* HgCd2Te3 (space group Cmc21): HSE06 + spin-orbit coupling a-axis Seebeck coefficient αa (undoped, T = 600 K) -482 uV/K, a-axis Seebeck coefficient αa (undoped, T = 900 K) -319 uV/K, b-axis Seebeck coefficient αb (undoped, T = 600 K) -483 uV/K, b-axis Seebeck coefficient αb (undoped, T = 900 K) -320 uV/K, Sc (undoped, 600 K) -543 uV/K, Sc (undoped, 900 K) -355 uV/K
* Sc₂SnTe₄ (space group C2/m, No. 12): HSE06 + spin-orbit coupling Seebeck coefficient α without doping (third most conductive axis, T = 300 K) 2 uV/K, Seebeck coefficient α without doping (third most conductive axis, T = 600 K) -47 uV/K, Seebeck coefficient α without doping (third most conductive axis, T = 900 K) -55 uV/K
* scottyite (BaCu₂Si₂O₇), T/K = 600: r²SCAN phonon thermal conductivity along the a axis 1.5 W/(m K), κ_lat (b axis) 2.2 W/(m K), phonon thermal conductivity parallel to c 2.3 W/(m K)
* Sr4PdTi3O12 (space group P-1), electrons: r2SCAN + spin-orbit coupling (remark: The undoped crystal's own electrons and holes change the coefficient by 10 μV/K or more up to 10¹⁸ per cm³ at 900 K, and the second set's often at heavier doping and lower temperature too. Those values hang on the gap, and on giving electrons and holes the same relaxation time. r2SCAN usually makes a gap too narrow. HSE06 gives these bands a gap of 2.25 eV) maximum S²σ/τ at 600 K for abs(S) ≥ 100 μV/K 15 ×10¹⁰ W/(m K² s)
* LaScGe2O7 (space group C2): r²SCAN stiffness matrix element C44 56.2 GPa, stiffness matrix element C55 72.3 GPa, stiffness matrix element C66 46.4 GPa, stiffness matrix element C15 -1.6 GPa, stiffness matrix element C25 39.5 GPa, stiffness matrix element C35 18.9 GPa
* Rb₂Pt(CN)₄ (space group Imma, No. 74): r²SCAN (remark: without LO-TO splitting) highest-frequency Γ mode without LO–TO splitting 2220 1/cm
* Tl₂CdGeTe₄ (space group I4̄2m, No. 121): r2SCAN+rVV10 and r2SCAN frequency of the strongest IR mode 148 1/cm, infrared intensity IIR of the strongest IR-active phonon 326 km/mol, total intensity of the IR-active modes 1169 km/mol, highest longitudinal-optic (LO) polar mode frequency 225 1/cm
* MnSe₂O₅ (space group C2/c, No. 15): r2SCAN+U and HSE06 frequency of the strongest IR mode 525 1/cm, infrared intensity IIR of the strongest IR-active phonon 1506 km/mol, total intensity of the IR-active modes 4770 km/mol, highest longitudinal-optic (LO) polar mode frequency 912 1/cm
* BaBi₂Ga₂O₇ (space group C2, No. 5): r²SCAN (remark: without LO-TO splitting) highest-frequency Γ mode without LO–TO splitting 759 1/cm
* Tl₂HgSnSe₄ (space group I4̄2m, No. 121): HSE06 + spin-orbit coupling intrinsic carrier concentration at 600 K 4.5e+15 per cm³, intrinsic carrier concentration at 900 K 1.7e+17 per cm³
* MgSb₂Te₄ (space group R3̄m, No. 166), electrons: r2SCAN + spin-orbit coupling (remark: The undoped crystal's own electrons and holes change the coefficient by 10 μV/K or more up to 10¹⁸ per cm³ at 600 K and up to 10¹⁹ at 900 K, and the second set's often at heavier doping and lower temperature too. Those values hang on the gap, and on giving electrons and holes the same relaxation time. r2SCAN usually makes a gap too narrow. HSE06 gives these bands a gap of 0.48 eV) thermoelectric power at 300 K and a carrier density of 1e+18 cm⁻³ -300 uV/K, thermoelectric power at 300 K and a carrier density of 1e+19 cm⁻³ -140 uV/K, thermoelectric power at 300 K and a carrier density of 1e+20 cm⁻³ -100 uV/K, thermoelectric power at 300 K and a carrier density of 1e+21 cm⁻³ -62 uV/K
* Sr₂MgBiSb (space group Cmc2₁, No. 36): r2SCAN + spin-orbit coupling (remark: The undoped crystal's own electrons and holes change the coefficient by 10 μV/K or more up to 10¹⁸ per cm³ at 900 K, and the second set's often at heavier doping and lower temperature too. Those values hang on the gap, and on giving electrons and holes the same relaxation time. r2SCAN usually makes a gap too narrow. HSE06 gives these bands a gap of 0.88 eV) intrinsic carrier concentration at 600 K 1.9e+16 per cm³, intrinsic carrier concentration at 900 K 4.6e+17 per cm³
* CdIn4As4Se (space group R3m): r2SCAN+rVV10 (remark: may be too low, without LO-TO splitting) frequency of the highest phonon mode 233 1/cm
* Ba₂Gd₂Si₄O₁₃ (space group C2/c, No. 15), T/K = 600: r²SCAN κph 1.6 W/(m K), phonon thermal conductivity of the isotopically pure crystal 1.6 W/(m K), κ_lat (grain size 100 nm) 1.4 W/(m K), thermal diffusivity due to phonons 0.58 mm²/s, constant-volume heat capacity 2.69 MJ/(m³ K), heat-capacity-weighted phonon–phonon linewidth in per cent of frequency 3.4
* LaMoO₅ (space group P2₁/c, No. 14): r²SCAN (remark: has imaginary modes) electronic part of the relative permittivity (εel) 3.54, index of refraction (n) 1.88, optical birefringence 0.057, reflectivity below the band gap 0.094, electronic polarizability volume 12.6 Å³ per formula unit, highest longitudinal-optic (LO) polar mode frequency 967 1/cm
* CrB-type ThRu: r²SCAN superconducting energy gap 0.061 meV, London penetration depth λL 56 nm, coherence length ξ 1200 nm, electronic heat capacity coefficient renormalised by electron-phonon coupling 3.9 mJ/(K² mol of formula units), electronic density of states N(EF) for both spin directions 0.57 per eV per atom, plasma energy ħω_p 4.3 eV